Simulation summary

Task: estimate the PET-OMat-S+D3(BJ) (machine-learned potential) result for Li3CuO3 (P42/mnm) (+1.5% biaxial strain in the (001) plane).
Answer: E_strained − E_unstrained 1.594 meV atom⁻¹ and mean in-plane stress (negative in compression) 1.988 GPa

Q: What does r2SCAN+D3(BJ)-ATM give for rhombohedral MgO2Zn (R3m) (+2.4% biaxial strain in the (0001) plane)?
A: The E_strained − E_unstrained is 11.01 meV atom⁻¹ and the mean in-plane stress (negative in compression) is 6.139 GPa.

Task: estimate the DFT (PBEsol) result for ZnHgSTe (Pmm2) (+4.5% shear strain between [100] and [001]).
Answer: E_strained − E_unstrained 4.461 meV atom⁻¹ and stress in shear 1.208 GPa

Q: What does DFT-LDA give for tetragonal InN4Sc2Y (I4/mmm) (+6.75% shear strain between [110] and [001])?
A: The E_strained − E_unstrained is 22.21 meV atom⁻¹, the stress in shear is 8.735 GPa and the orientationally averaged effective hole mass (harmonic average) is 0.379 m₀.

Task: estimate the DFT-LDA result for cubic C4Si3Sn (P-43m) (-1% uniaxial strain along [111]).
Answer: E_strained − E_unstrained 1.672 meV atom⁻¹ and uniaxial stress (tension positive) -4.791 GPa

Q: What does DFT (PBEsol) give for a sheet of BiScSeTe2 (+2.4% uniaxial strain along a shortest lattice vector)?
A: The E_strained − E_unstrained is 3.071 meV atom⁻¹ and the uniaxial stress (tension positive) is 1.492 N/m.

Q: What does PET-OMat-S+D3(BJ) (machine-learned potential) give for orthorhombic B2Fe (Pnma) (-1% biaxial strain in the (010) plane)?
A: The E_strained − E_unstrained is 2.990 meV atom⁻¹ and the mean in-plane stress (negative in compression) is -6.916 GPa.

Q: What does DFT (PBE) give for rutile MgF2 (P42/mnm) (+1.6% biaxial strain in the (001) plane)?
A: The E_strained − E_unstrained is 2.458 meV atom⁻¹ and the mean in-plane stress (negative in compression) is 2.637 GPa.